{"compound": "ZrTa(PO₄)₃", "space_group": "#161", "method": "r²SCAN", "vib. free energy (50 K) [meV atom⁻¹]": 93, "vib. free energy (100 K) [meV atom⁻¹]": 91, "vib. free energy (200 K) [meV atom⁻¹]": 83, "vib. free energy (298 K) [meV atom⁻¹]": 69, "vib. free energy (600 K) [meV atom⁻¹]": -6, "vib. free energy (1000 K) [meV atom⁻¹]": -156}